{"compound": "gaseous Mn(iPrCp)2", "method": "PBE0-D3(BJ)", "remark": "a ground state's spin is unsure", "shortest center-to-ligand Mn-C distance [Å]": 2.065, "maximum Mn-C distance between the central atom and its ligands [Å]": 2.160, "IAO partial charge of the central Mn atom [e]": 0.84, "Bader charge of the central Mn atom [e]": 0.93}
{"compound": "inward diffusion of O at the Al-terminated γ-TiAl(110) surface", "system": "indices of the four-atom cell, 1.5 O atoms/nm², from its most stable site up to 2.15 Å deep to that 2.15 to 5 Å deep", "method": "RPBE + harmonic transition-state theory on rescaled rev-vdW-DF2 geometries and vibrations", "remark": "not checked against measurements", "base-10 logarithm of the rate constant in s⁻¹ at 200 °C": -1.2, "base-10 logarithm of the rate constant in s⁻¹ at 300 °C": 1.3, "base-10 logarithm of the rate constant in s⁻¹ at 400 °C": 3.0}
{"compound": "a free-standing (001) film of 6 cation layers cut from tetragonal (P42/nmc) Hf0.5Zr0.5O2", "system": "indexed on a 3.6 × 3.6 × 5.2 Å cell, Hf and Zr in alternate planes, at +3% biaxial strain, bare, held to its symmetry", "method": "r²SCAN+rVV10", "remark": "not checked against measurements; keeps its phase only while its symmetry is held", "⟨M–O⟩ bond length of 2-coordinated surface O atoms [Å]": 2.05, "average q_Bader of surface O bound to 2 cations [e]": -1.27, "⟨M–O⟩ bond length of 3-coordinated surface O atoms [Å]": 2.16, "average q_Bader of surface O bound to 3 cations [e]": -1.34}
{"compound": "HCl/NiSi(010) (Ni/Si-terminated, axis convention b < a < c)", "method": "r²SCAN+rVV10//rev-vdW-DF2", "remark": "the same calculation in rev-vdW-DF2 missed its lab check", "adsorption energy, with more negative values meaning stronger binding [eV]": -0.28}
{"compound": "anion dissociation (NiHF⁻ → NiF⁻ + H, gas phase)", "method": "ωB97M-V//ωB97X-D3(BJ)", "remark": "not checked against measurements; a ground state's spin is unsure; an electronic state is unsure", "ΔE_diss(0 K) [eV]": 3.36}
{"compound": "Σ3 (112) symmetric tilt grain boundary about the [1-10] axis in CsCl-type NiAl, with Ni substituting for Al", "system": "GB solute coverage = 4.98 atoms nm⁻²", "method": "DFT-r2SCAN", "remark": "the solute changed the boundary's structure", "shortest Ni-Al contact [Å]": 2.39, "minimum Ni-Ni distance [Å]": 2.47, "Bader charge on the nickel solute [e]": -0.73, "additional expansion perpendicular to the boundary plane vs. the clean boundary [Å]": -0.13}
{"compound": "an adlayer of atomic H on Si-terminated NiSi2(111)", "system": "1.15 nm² cell", "method": "rev-vdW-DF2", "Φ(θ = 7.8 nm⁻²) [eV]": 4.84, "mean Bader charge per adsorbate at 7.8 per nm² [e]": -0.60, "Φ(θ = 10.4 nm⁻²) [eV]": 4.62, "mean Bader charge per adsorbate at 10.4 per nm² [e]": -0.52, "Φ(θ = 13.0 nm⁻²) [eV]": 4.55, "mean Bader charge per adsorbate at 13.0 per nm² [e]": -0.52}
{"compound": "an isolated pair of neutral Pd and Cs atoms", "system": "lowest electronic state found, relative to the separate atoms", "method": "scalar-relativistic CCSD(T)", "remark": "not checked against measurements", "interaction energy at a separation of 2 Å [eV]": 1.037, "interaction energy at a separation of 2.2 Å [eV]": -0.711, "interaction energy at a separation of 2.4 Å [eV]": -1.257}
{"compound": "loss of one F atom from adsorbed SiFI to the surface, forming SiI* and F*, on Si-terminated Mo3Si(110)", "method": "harmonic transition-state theory on optB88-vdW//rev-vdW-DF2", "remark": "the same calculation in rev-vdW-DF2 missed its lab check on barriers; a lower path, on which other bonds change too, may exist; the barrier may be too low, as DFT didn't follow the whole path", "200 °C forward rate constant, log10(k/s⁻¹)": 1.1, "300 °C forward rate constant, log10(k/s⁻¹)": 3.1, "400 °C forward rate constant, log10(k/s⁻¹)": 4.5, "log10 kb (s⁻¹ per site, unit coverages) at 300 °C": 5.4}
{"compound": "diamond cubic elemental silicon", "system": "H_i-Ag_Si pair, charge -1, spin 1/2, about Cs symmetry, nucleus: Si with 4 Si at 2.35 to 2.36 Å, 3.8 Å from the atom with the most spin, mean of 2 alike, the higher in axial coupling's size of 2 such", "method": "r²SCAN on HSE06 geometries", "remark": "not fully relaxed", "local spin population from Voronoi analysis [electrons]": 0.016}
{"compound": "non-polar orthorhombic (Pbcn) HfO2 with Ca on 3.12% of the cation sites and compensating vacancies on 1.56% of the O sites", "system": "clamped to the polar phase's (001) plane at -3% biaxial strain, in its own lowest orientation, one quasi-random Hf31CaO63 cell", "method": "DFT-r2SCAN", "remark": "not checked against measurements", "short lattice constant of the pseudocubic cell [Å]": 4.883, "length of the middle pseudocubic axis [Å]": 5.093, "longest pseudocubic lattice parameter [Å]": 5.807}
{"compound": "bilayer of GaSe-type In2SSe (Se-In-In-S from the bottom) on InSe sliding from AbbA BccB to AbbA CaaC stacking", "system": "anion positions in capital letters, lowest plane first, strained to remove the lattice mismatch", "method": "r²SCAN+rVV10", "remark": "not checked against measurements", "lattice constant [Å]": 3.966, "ε_biax(InSe layer) [%]": -0.97, "biaxial strain of the GaSe-type In2SSe (Se-In-In-S from the bottom) layer [%]": 0.93, "magnitude of the electrostatic potential step across a lone GaSe-type In2SSe layer on this lattice [V]": 0.169, "change in the vacuum-to-vacuum electric potential difference, top minus bottom [mV]": 9.1, "2D ferroelectric polarization (half the magnitude of the out-of-plane dipole change per area on switching) [pC/m]": 0.040}
{"compound": "single interstitial Mg atom in a-TiN", "system": "relaxed from the largest voids, site-averaged", "method": "DFT-r2SCAN", "remark": "a learned potential made the glass", "Bader charge of Mg at its equilibrium site [e]": 1.67, "Bader volume of Mg at rest [Å³]": 5.0, "atomic magnetic moment of Mg at a local energy minimum [Bohr magnetons]": 0.0, "shortest interatomic distance from Mg after relaxation [Å]": 2.01}
{"compound": "aqueous cleavage of the Si-O bond of SiF-O at a corner of the cage Si4O6, whose other corners bear H (a cluster model of SiO2) by H3PO4", "system": "associative pathway, 3 additional explicit waters, etchant concentration 1 mol/L", "method": "LC-ωPBE-D3(BJ)/SMD//B3LYP-D4", "remark": "this method missed its lab check", "fourth transition-state free energy with respect to infinitely separated reactants (silicon–oxygen bond cleavage, 25 °C) [kJ mol⁻¹]": 21.4, "relative free energy of the product complex (PC) at 25 °C, with the sum of the isolated reactants set to zero [kJ mol⁻¹]": -62.2}
{"compound": "Ti on the Sc site at the Σ11 (113)[1-10] symmetric tilt grain boundary in L1_2 Al3Sc", "system": "solute swapped for a Sc atom 2.6 Å from the plane of the boundary, one per 1.11 nm² of boundary area", "method": "DFT-r2SCAN", "remark": "not checked against measurements", "segregation energy relative to a substitutional site in bulk Al3Sc (negative = favorable segregation) [eV]": -0.11}
{"compound": "tetragonal (P42/nmc) Hf0.5Zr0.5O2 with Ga on 9.38% of the cation sites and V on 9.38% of the cation sites", "system": "stress-free, one quasi-random Hf13Zr13Ga3V3O64 cell", "method": "DFT (LDA)", "remark": "not checked against measurements; the tetragonal cell is distorted, and is tetragonal only on average", "orientationally averaged ε∞": 5.53}
{"compound": "gas-phase ion-pair formation e⁻ + GaH2Me → GaH2⁺ + CH3⁻ + e⁻", "method": "r²SCAN-D4//ωB97X-D3(BJ)", "remark": "not checked against measurements", "0 K thermochemical limit for the reaction [eV]": 10.27}
{"compound": "amorphous Ta2O5 film surface with an areal OH density of 4.7/nm²", "system": "reaction [C4H9S]* + MoO2Cl2 → Cl* + [C4H9S]MoO2Cl at a full inhibitor layer of butanethiol (bound by BuSH + OH* → C4H9S* + H2O; 3.1 per nm²), less one molecule per cell,, 10 Pa gas pressure, 1.27 nm² cell", "method": "transition-state theory on r²SCAN+rVV10", "remark": "not checked against measurements; one patch of a glass that a learned potential made; the slab has a lower form; with estimated vibrations", "log10 of the desorption rate constant of the gaseous product in s⁻¹ at 400 °C": 11.8, "log10 of the reactive uptake coefficient at 400 °C": -1.4}
{"compound": "gas-phase dissociative electron attachment e⁻ + Zr(SMe)4 → Zr(SMe)3⁻ + SMe", "method": "B2GP-PLYP-D3(BJ)//ωB97X-D3(BJ)", "remark": "not checked against measurements", "0 K thermochemical limit for the reaction [eV]": 2.94}
{"compound": "clean molybdenum (110) surface", "system": "MoOCl4 adsorbed on a full inhibitor layer of 3-hexyne (bound by hexyne → C6H9* + ½ H2; 3.3 per nm²), 1.54 nm² surface unit cell", "method": "transition-state theory on r²SCAN+rVV10", "remark": "not checked against measurements; the adsorbed precursor is ionized, so this holds only at about one per cell; with estimated vibrations", "activation energy for molecular desorption from the Arrhenius equation at 400 °C [eV]": 1.80, "log10(A_des / s⁻¹) for molecular desorption at 400 °C": 16.6, "log10 of the molecular desorption rate constant in s⁻¹ at 250 °C": -0.8, "log10 of the molecular desorption rate constant in s⁻¹ at 400 °C": 3.1, "log10 of the molecular desorption rate constant in s⁻¹ at 550 °C": 5.5}
{"compound": "monoclinic Ga2O3 (gallia)", "space_group": "C2/m, No. 12", "system": "decohesion between adjacent (-201) planes, β-Ga₂O₃-type cell with a longest and b shortest, β = 104°, split along a corrugated surface, sides interdigitated by 0.03 Å and both ending in gallium atoms", "method": "DFT-r2SCAN", "remark": "not checked against measurements", "work of cleavage into two relaxed (1×1) surfaces [J/m²]": 1.893}
{"compound": "an isolated pair of neutral Mg and Sc atoms", "system": "lowest electronic state found, relative to the separate atoms", "method": "scalar-relativistic CCSD(T)", "remark": "not checked against measurements", "interaction energy at a separation of 2 Å [eV]": 3.150, "interaction energy at a separation of 2.2 Å [eV]": 1.915}
{"compound": "adsorbate-free Ru(0001)", "system": "Hf atom (bonded to 10 C and 2 Cl, and to Ru of the surface) of intact adsorbed HfCp2Cl2, 0.99 nm⁻² coverage", "method": "PBEsol ΔSCF on r²SCAN+rVV10 geometries", "remark": "its lab check passed, but had no case like this; its calibration, in a metal, may not carry over; at best metastable, as a reacted form is lower; less sure for a transition metal in a compound", "Hf 4f7/2 core-level binding energy relative to EF (calibrated against one experimental peak) [eV]": 15.98}
{"compound": "W at the Cu(111)/β-Si3N4(0001) coincidence interface", "system": "area per solute 0.50 nm², supercell with 9:1 surface cells, rotation angle 0°, in-plane strains in Si3N4 of -0.3% and -0.3%", "method": "DFT-r2SCAN", "remark": "this method missed its lab check; an idealized interface, with no sites tried inside the Si3N4; the conductor would break within itself first; the fracture surfaces are metastable; includes a transfer of charge that parted faces wouldn't have", "change in ideal work of separation per segregant atom, Rice-Wang thermodynamic model, segregant on the Si3N4 fracture surface (negative if embrittling) [eV]": -0.15, "change in ideal work of separation per unit area on solute segregation, solute remaining on the Si3N4 surface [J/m²]": -0.05}